Simulation summary

[r2SCAN on r2SCAN+rVV10 geometries] pristine tungsten (110) substrate, surface W atom (bonded to H and 10 W, and to C of the adsorbate; level with the adsorbate-free surface's top heavy atom; one of 3 alike) beside intact adsorbed Ru(EtCp)2, θ = 0.88 nm⁻² (remark: partly dissociated, with a bond stretched by over 18%): ground-state q_Bader(W) = 0.17 e, q_Bader(W) with the core hole (hole charge included) = -0.42 e, range (max − min) of W 4f7/2 shifts over like atoms in the initial-state approximation = 0.32 eV